Computed values

1. YTaGe (space group I4/mmm, #139), neutral Ta vacancy, 30-atom supercell, referenced to the pure elements: PBEsol E_f 2.2 eV
2. CaAu2AgAl2 (space group P-3m1), (11-20) surface, 11.1 Å film: r²SCAN surface energy γ 1.1 J/m2